1. monoclinic HfO2(001) between TaC(001) electrodes, Ta atom (bonded to 5 C at 2.14 to 2.33 Å; 2.2 Å from the defect's centre; in the electrode's outer plane) at an O vacancy (2.1 Å into the monoclinic HfO2(001) from the electrode's outer plane) in a stack: PBEsol ΔSCF on r2SCAN geometries (remark: atoms' shifts narrowly missed their lab check; one small model of the interface; the stack has a lower, rebuilt form; atoms move off their sites) difference of the Ta 4f binding energy from that of gaseous TaF5 (the solid's counted from the Fermi level, and the gas's from the vacuum level) -11.76 eV, core-level Ta 4f binding-energy shift (relative to the mean line inside the electrode without the defect) -0.16 eV, initial-state part of the Ta 4f shift (relative to the mean line inside the electrode without the defect) -0.17 eV, final-state (screening) part of the Ta 4f shift (relative to the mean line inside the electrode without the defect) 0.01 eV
2. TaN(001)/a-SiO2/TaN(001) stack with 4.0 extra O atoms per nm², Ta atom (bonded to 5 N at 2.18 to 2.34 Å; 1.9 Å from the defect's centre; 4.4 Å into the electrode from the electrode's other outer plane) at an N vacancy (4.4 Å into the electrode from the electrode's outer plane) in a stack: PBEsol ΔSCF on r2SCAN geometries (remark: atoms' shifts narrowly missed their lab check; one small model of the interface) difference of the Ta 4f binding energy from that of gaseous TaF5 (the solid's counted from the Fermi level, and the gas's from the vacuum level) -11.76 eV, core-level Ta 4f binding-energy shift (relative to the mean line inside the electrode without the defect) -0.40 eV, initial-state part of the Ta 4f shift (relative to the mean line inside the electrode without the defect) -0.47 eV, final-state (screening) part of the Ta 4f shift (relative to the mean line inside the electrode without the defect) 0.07 eV